Q: What does r2SCAN give for TiP-type ZrAs (P63/mmc) (+5.4% shear strain between [11-20] and [0001])?
A: The electronic DOS in a window of about ±0.2 eV centered on the Fermi energy is 0.325 states/eV per atom, the strain energy per atom is 21.17 meV per atom and the shear stress is 6.105 GPa.

Task: estimate the PBEsol result for AlSn3Cu2 (Fmm2) (-1.2% uniaxial strain along [010]) (remark: without LO-TO splitting).
Answer: ω$_{max}$(Γ) 188 1/cm

Task: estimate the PBEsol result for KO$_4$Se (P$\bar{1}$).
Answer: lattice constant a 5.315 Å, b-axis lattice constant 6.124 Å, unit-cell edge length c 6.974 Å, mass density 2.864 g/cc and mean NN distance 1.775 Å

Q: What does PBEsol give for Mo$_4$TaTiW$_2$ (R$\bar{3}$m)?
A: The elastic constant C$_{33}$ is 380.0 GPa, the elastic constant C$_{44}$ is 120.0 GPa, the ν$_H$ is 0.323, the longitudinal wave velocity of the polycrystalline aggregate is 5.545 km s⁻¹, the transverse sound velocity v$_t$ of the polycrystalline aggregate is 2.834 km s⁻¹ and the Debye temperature (elastic) is 378.1 K.

Q: What does r2SCAN give for Ca5Se4Te (I4/m) (-2% biaxial strain in the (001) plane)?
A: The (001) out-of-plane strain is 0.701 %.

Q: What does HSE06 give for CaLuZn (I4mm)?
A: The electronic DOS in a window of about ±0.2 eV centered on the Fermi energy is 0.643 states/eV per atom, the Fermi-surface average of v$_F$ is 4.430 10⁵ m/s, the polycrystalline shear modulus in the Voigt-Reuss-Hill approximation is 29.49 GPa, the VRH-averaged elastic modulus E is 70.20 GPa, the elastic constant C$_{11}$ is 74.78 GPa and the elastic constant C$_{12}$ is 15.94 GPa.

Q: What does HSE06 give for CsCuTe (P$\bar{6}$m2)?
A: The calculated E$_g$ (direct) is 1.577 eV.

Q: What does vdW-DF3-opt2 give for AlRbSi (P6$_3$/mmc)?
A: The calculated band gap is 0.29 eV.